DFT results

With vdW-DF3-opt1, we obtain for a (010)-oriented surface of yttrium scandium oxide (YScO4) (space group Cm, monoclinic) (t_film = 5.3 Å) an E_vac − E_VBM of 4.18 eV.
Calculations on Au2Ag3In2 (space group C2/m) with DFT-LDA (remark: doubtful: it includes the strain energy of another functional's geometry) yield an E_form of -0.07 eV per atom.
With optB88-vdW, we obtain for strontium palladium silver antimonide (Sr2PdAg3Sb4) (space group P-4m2, tetragonal) a density of states N(E) averaged over approximately EF ± 0.4 eV of 0.367 states/eV per atom.
Calculations on titanium chromium arsenide (TiCrAs) (space group P-62m, hexagonal) with PBEsol+DMFT yield a largest paramagnetic-state d-shell local moment at long times of 0.314 μ_B, a largest unscreened (instantaneous) d-shell local moment of 1.982 μ_B and a mass enhancement m*/m of 1.331.
Calculations on phosphorus incorporated on the sulfur sublattice (6-fold site) in rubidium potassium gold sulfide (RbKAu2S2) (space group Amm2, orthorhombic) (substitution level 1/8) with r²SCAN+D3(BJ) yield an energy of substitution of 1.76 eV.
With r2SCAN meta-GGA, we obtain for the (100) surface of FePdNi3 (space group P-1) (8.2 Å film) a WF of 4.55 eV.
Calculations on Zr2AuAg (space group I4/mmm) with HSE06 hybrid DFT yield a calculated energy band gap of 0.00 eV.
Calculations on Bi substituting for Pt in L12 Fe3Pt (space group Pm-3m) (1 in 8) with r2SCAN meta-GGA yield a density of states N(E) averaged over approximately EF ± 0.4 eV of 0.858 states/eV per atom, a spin polarization P close to the Fermi level of -72.03 % and a maximum site-projected spin moment of 3.070 μ_B.